| formula | space group | system | method | result |
|---|---|---|---|---|
| Ti3InZn2 | #123 | - | HSE | mean density of states in a window of roughly ±0.2 eV centred on EF 0.755 states/eV per atom |
| Sc4PAs3 | #65 | -3% [010] uniaxial strain | optB88-vdW | mean density of states in a window of roughly ±0.2 eV centred on EF 0.135 states/eV per atom |
| HfSeTe | #156 | +3.6% [11-20] uniaxial strain, lateral dimensions fixed | rVV10 | mean density of states in a window of roughly ±0.2 eV centred on EF 0.223 states/eV per atom; elastic strain energy 8.694 meV atom⁻¹; uniaxial stress σ (positive in tension) 2.774 GPa |
| TaZr3C2N2 | #187 | - | LDA (VWN) | mean density of states in a window of roughly ±0.2 eV centred on EF 0.370 states/eV per atom |
| Sr2AuSi | #38 | - | PBEsol+SOC | mean density of states in a window of roughly ±0.2 eV centred on EF 0.556 states/eV per atom; average band velocity magnitude at EF 3.470 10⁵ m/s |
| MoNi2 | Fd-3m | on the lattice of NbNi2 | OFR2 | mean density of states in a window of roughly ±0.2 eV centred on EF 1.348 states/eV per atom; degree of spin polarisation around EF -0.95 %; maximum site-projected spin moment 0.136 μ_B |
| Nb2Ru4Mo3 | P-3m1 | - | GGA-PBEsol | mean density of states in a window of roughly ±0.2 eV centred on EF 1.050 states/eV per atom; arithmetic mean of the Voigt and Reuss shear moduli 79.29 GPa; modulus of elasticity (Hill average) 215.3 GPa; elastic modulus C11 363.3 GPa; elastic modulus C12 206.6 GPa; elastic modulus C13 192.9 GPa |
| Mo2SeTe3 | #6 | - | LDA | mean density of states in a window of roughly ±0.2 eV centred on EF 0.372 states/eV per atom |
| Ti3CuZn2 | #123 | - | AM05 | mean density of states in a window of roughly ±0.2 eV centred on EF 1.208 states/eV per atom; maximum site-projected spin moment 0.000 μ_B |
| SrRuSi3 | #107 | - | OFR2 | mean density of states in a window of roughly ±0.2 eV centred on EF 0.464 states/eV per atom |
| Cu2GeSTe2 | #44 | - | r²SCAN+D3(BJ)-ATM+SOC | mean density of states in a window of roughly ±0.2 eV centred on EF 0.230 states/eV per atom |
| SrPt3In2 | #191 | - | LDA | mean density of states in a window of roughly ±0.2 eV centred on EF 0.285 states/eV per atom |